According to PET-OMat-S (machine-learned potential), triclinic Al₃InSbAs₃ [No. 1] has an energy of mixing from InAl3Sb4 and InAl3As4 in the Cm structure of 17.18 meV/atom.
At the DFT (LDA) level, triclinic Al₃InSb₂As₂ [No. 1] (remark: doubtful: it includes the strain energy of another functional's geometry) shows an energy of mixing from InAl3Sb4 and InAl3As4 in the Cm structure of 30.29 meV/atom.